Simulation summary

[GGA-PBEsol] a single Ru adatom at an A step (with a square microfacet) of Au(111) (remark: the same calculation in r2SCAN+rVV10 missed its lab check on barriers; the adatom is metastable, as it's lower once it enters or rearranges the surface): hopping activation energy on the upper side of the step, on the terrace = 0.154 eV, Ea for hopping along the step foot = 0.785 eV, downhill hopping barrier across the step, from the upper edge = 0.751 eV, excess energy of the hop-down transition state over the terrace-hop transition state = 0.468 eV, push-out barrier for step descent, from the upper edge = 0.003 eV, ES barrier for descent by exchange, E_saddle(step) − E_saddle(terrace) = -0.280 eV
[GGA-PBEsol] a single Pt adatom at a close-packed step of Ag(100) (remark: the same calculation in r2SCAN+rVV10 missed its lab check on barriers; the adatom is metastable, as it's lower once it enters or rearranges the surface): hopping activation energy on the upper side of the step, on the terrace = 1.125 eV, Ea for hopping along the step foot = 0.607 eV, downhill hopping barrier across the step, from the upper edge = 1.517 eV, excess energy of the hop-down transition state over the terrace-hop transition state = 0.392 eV, push-out barrier for step descent, from the upper edge = 0.418 eV, ES barrier for descent by exchange, E_saddle(step) − E_saddle(terrace) = -0.708 eV
[RPBE] adsorbed In monomer at a type-B step (triangular microfacet) on Cu(111) (remark: the same calculation in r2SCAN+rVV10 missed its lab check on barriers): hopping activation energy on the upper side of the step, on the terrace = 0.027 eV, Ea for hopping along the step foot = 0.175 eV, downhill hopping barrier across the step, from the upper edge = 0.237 eV, excess energy of the hop-down transition state over the terrace-hop transition state = 0.206 eV, push-out barrier for step descent, from the upper edge = 0.233 eV, ES barrier for descent by exchange, E_saddle(step) − E_saddle(terrace) = 0.202 eV
[RPBE] adsorbed W monomer at a type-B step (triangular microfacet) on Al(111) (remark: the same calculation in r2SCAN+rVV10 missed its lab check on barriers; the adatom is metastable, as it's lower once it enters or rearranges the surface; it may sink or react before it hops): hopping activation energy on the upper side of the step, on the terrace = 0.306 eV, downhill hopping barrier across the step, from the upper edge = 0.766 eV, excess energy of the hop-down transition state over the terrace-hop transition state = 0.456 eV, push-out barrier for step descent, from the upper edge = 0.049 eV, ES barrier for descent by exchange, E_saddle(step) − E_saddle(terrace) = -0.261 eV